Computed values

Formula & Theory & Remark & Result \\
\hline
the reaction AlH2(N(CH3)2)* → AlH2* + N(CH3)2* on Al-terminated γ-TiAl(110) & optB88-vdW//rev-vdW-DF2 & the same calculation in rev-vdW-DF2 missed its lab check & barrier height from the adsorbed reactant to the transition state 0.85 eV; energy of the activated complex relative to the reactant in the gas phase -1.40 eV \\
the reaction MoO(NH2)Cl4* → MoO(NH)Cl4* + H* on Mo/N-terminated β-Mo2N(001) & r2SCAN+rVV10//rev-vdW-DF2 & the same calculation in rev-vdW-DF2 missed its lab check; may include the slab's own magnetism & barrier height from the adsorbed reactant to the transition state 1.49 eV \\